Calculated properties

* Mg at the Σ11 (332) symmetric tilt grain boundary about [1-10] in bcc Mo, replacing Mo at the most open boundary site, coverage of one solute atom per 0.93 nm²: r2SCAN (remark: this method missed its lab check) solute segregation energy, referenced to a substitutional site in bulk Mo (negative values favour segregation) -0.30 eV